1. single N-for-O substitution in an amorphous oxide with cation composition In:Ga:Zn = 4:2:3, mean over sites, Fermi level at the conduction band minimum, against ½N2 and ½O2: r2SCAN (remark: a learned potential made the glass; not checked against measurements, and a related check on crystals missed; a single hole may be bound too weakly) defect formation energy E^f[X^q] for q = 0 4.60 eV
2. cyclo[C(C(C)(CH3))CCC(CH2)CHCH](ads) on Ru(0001): RPBE//rev-vdW-DF2 (remark: the same calculation in rev-vdW-DF2 missed its lab check) E_form using CH4 gas and H2 gas as references 12.30 eV
3. CCHCHC(O)CHC adsorbate on Rh(111): RPBE//rev-vdW-DF2 (remark: the same calculation in rev-vdW-DF2 missed its lab check) E_form (ref. CH4(g), H2O(g), H2(g)) 9.24 eV
4. Ti(cyclo[CCHCHCHCH])(N(CH3)2)3 adsorbed on Si-terminated C54-TiSi2(111): rev-vdW-DF2 (remark: this method missed its lab check; the surface itself rearranges) energy of formation from Ti(s), CH4(g), NH3(g) and H2(g) 8.38 eV
5. TiH(NH)F adsorbate on the N/Ti-terminated TiN(100) facet: RPBE//rev-vdW-DF2 (remark: the same calculation in rev-vdW-DF2 missed its lab check) energy of formation from Ti(s), HF(g), NH3(g) and H2(g) -2.26 eV
6. dmap adsorbed on Ni/Si-terminated NiSi(010) (axes b < a < c), dmap: 1-dimethylamino-2-propoxide: optB88-vdW//rev-vdW-DF2 (remark: the same calculation in rev-vdW-DF2 missed its lab check) formation energy ΔE_f with respect to gaseous CH4, H2O, NH3 and H2 2.19 eV
7. F on O's site in amorphous In-Ga-Zn oxide (In:Ga:Zn = 2:1:1), at an O site originally bonded to Ga at 1.84 Å, Zn at 1.86 Å, In at 2.14 Å, Fermi level at the conduction band minimum, against ½F2 and ½O2: r2SCAN (remark: a learned potential made the glass; not checked against measurements; one site in one model; includes a lasting rearrangement of the glass) defect formation energy E^f[X^q] for q = +1 -1.49 eV
8. peroxo defect of charge +2 arising from hole self-trapping in noncrystalline Ga-Zn oxide (Ga:Zn molar ratio 1:5), on atoms within a few Å of an O site at the top of the valence band, originally bonded to Zn at 1.91 Å, Zn at 1.92 Å, Zn at 2.06 Å, Zn at 2.08 Å, Fermi level at the conduction band minimum, against the perfect film: HISS (remark: a learned potential made the glass; not checked against measurements, and a related check on crystals missed; one site in one model) defect formation energy E^f[X^q] for q = +2 5.18 eV